hydrogen interstitial (H_i) in a-In-Ga-Zn-O with In:Ga:Zn = 2:1:1 was studied in DFT-HSE06 (remark: a learned potential made the glass; the activation energy is too high, to judge by measurements), where its standard deviation among samples of the long-range migration barrier measured from the deepest site, charge +1 equals 0.18 eV.
the gas-phase dissociation InCpCl2 → InCpCl + Cl was studied in CCSD(T)//ωB97X-D3(BJ) (remark: not checked against measurements), where its bond dissociation energy (BDE) at 0 K equals 3.65 eV.
An I(P) center in GaP (gallium phosphide) was studied in r2SCAN with HSE06 band edges (remark: a charge may not be stable), where its ε(2+/+) − Ev equals 1.68 eV, its Ec − ε(2+/+) equals 0.58 eV, its ε(+/0) − Ev equals 1.75 eV and its Ec − ε(+/0) equals 0.51 eV.
Within rev-vdW-DF2, the band of the symmetric Hf-O stretch of O bonded to two Hf and Mo (mixed with the antisymmetric Mo-F stretch of F bonded to Hf and Mo; Hf-O stretch of OH bonded to two Hf; one mode per cell) at the reacting site before the step O-MoF5* + H2O → O-MoF4(OH)* + HF (earlier: MoF6 binds at O-H and loses F as HF) on hydroxylated monoclinic HfO2(-111) with terminal and bridging OH densities of 2.3 and 2.3 nm⁻² respectively (1.3 nm² cell) (remark: other bonds also changed, which the equation doesn't show) is found to have an average bond length for the stretching mode of 2.168 Å.
Within PBEsol on r2SCAN geometries, Li substituting for Nb in amorphous Ni60Nb40 (mean over sites) (remark: the same calculation in r2SCAN missed its lab check; a learned potential made the glass; only 2 sites gave a value; sites were chosen for an easy hop of the host's atom) is found to have a difference in vacancy-mediated diffusion activation energy from Nb self-diffusion, taken as barrier difference less vacancy binding energy of -0.46 eV.
a near-interface O vacancy in the nitrided SiO2/4H-SiC system on the polar (0001) and (000-1) faces (0.6 Å into the amorphous SiO2 from interface 2, the C face, (000-1), of 4H-SiC against nitrided SiO2, total charge 0, reaction: Si-C + H2 → Si-H + H-C) was studied in HISS (remark: one path at one site in one model; the reactants have a lower arrangement; not checked against measurements), where its EIS relative to neutral site + H2(g) equals 0.46 eV.
The C vacancy at the C-core 90° Shockley partial in SiC (silicon carbide) (F-43m, no. 216) (Burgers vector 1/6⟨112⟩, line along ⟨110⟩, glide plane (111), core structure: glide set, with the double-period reconstruction, one defect per 12.3 Å of line) was studied in DFT-r2SCAN (remark: not checked against measurements), where its bulk defect level (+2/+1) above Ev equals 1.31 eV and its bulk defect level (+1/0) above Ev equals 1.53 eV.
Os on Mg's site in MgO (Fm-3m) (charge -1, spin 1/2, about D4h symmetry, nucleus: O with 5 Mg at 1.90 to 2.07 Å and 1 Os at 2.43 Å, 2.43 Å from the atom with the most spin, mean of 2 alike) was studied in DD-PBE0 on HSE06 geometries, where its isotropic part of the ¹⁷O hyperfine tensor equals -142 MHz, its ¹⁷O dipolar hyperfine coupling T (A∥ = a_iso + 2T) equals -16.3 MHz, its ¹⁷O quadrupole coupling constant equals -0.23 MHz and its atomic spin population (Voronoi partitioning) equals 0.116 electrons.